{"compound": "amorphous HfO2 with 6.7 × 10¹⁴ F atoms/cm²", "system": "reaction F* + HfCl4 → Cl* + HfFCl3, 1.19 nm² slab cell, gas phase at 10 Pa", "method": "transition-state theory on rev-vdW-DF2//r2SCAN+rVV10", "remark": "this method missed its lab check on sticking probabilities; includes a rearrangement of the surface; one patch of a glass that a learned potential made; the product can fall back, so it assumes a further step that takes 1 s; the saddle may be that of another motion; the slab has a lower form", "log10(r_net / s⁻¹) per site at 150 °C, competing reactions neglected": 2.1, "log10(r_net / s⁻¹) per site at 250 °C, competing reactions neglected": 3.9, "log10(r_net / s⁻¹) per site at 350 °C, competing reactions neglected": 3.8, "log10(r_net / s⁻¹) per site at 450 °C, competing reactions neglected": 3.7}